First-principles data

Compound	Case	Theory	Remark	Result
a-InGaZnO₄ (low density, 5.53 g/cc)	O atom (neighbours Zn at 1.91 Å (which has 4 O), Ga at 1.94 Å (5 O), In at 2.06 Å (5 O)), defect-free, quenched sample 1, 1 eV broadening, energy scale calibrated to ZnO's measured peak	r2SCAN with a full core hole	such values missed their lab check; a learned potential made the glass	onset of the O K-edge absorption (where the cross-section reaches 0.25 Mb) 531.18 eV; centroid of the O K-edge absorption (over 528 to 548 eV) 538.65 eV; peak energy of the O K-edge absorption (1st of 4 peaks) 534.6 eV; peak energy of the O K-edge absorption (2nd of 4 peaks) 539.0 eV; peak energy of the O K-edge absorption (3rd of 4 peaks) 541.4 eV; peak energy of the O K-edge absorption (4th of 4 peaks) 546.5 eV
amorphous SiO₂ containing 1.4 free OH per nm²	ligand transfer O* + TiF4 → O-TiF3* + F*, which hands F to a top Si atom (originally bonded to 4 O), 1.45 nm² cell	RPBE//r2SCAN+rVV10	not checked against measurements; one patch of a glass that a learned potential made; the site is in a strained three-membered ring; the surface is metastable, as it has a lower form	adsorption energy before reaction (negative if bound) -0.02 eV; reaction energy (from the separated reactants to the product) -0.85 eV